Calculated properties

TaRhP(010) surface (Pnma), 5.6 Å thick / r2SCAN+SOC (remark: doubtful: it includes the strain energy of another functional's geometry) / surface energy γ 2.23 J m⁻²
AgIn₂SbTe₂(010) surface (Cmc2₁), 11.8 Å thick / PBEsol / surface energy γ 0.24 J m⁻²
WTiO₄(100) surface (P2₁2₁2), 4.6 Å thick / LDA (remark: doubtful: it includes the strain energy of another functional's geometry) / surface energy γ 1.64 J m⁻²
Ti₂Nb₂C₃(001) surface (C2/m), 15.8 Å thick / PET-OMat-S (machine-learned potential) / surface energy γ 2.03 J m⁻²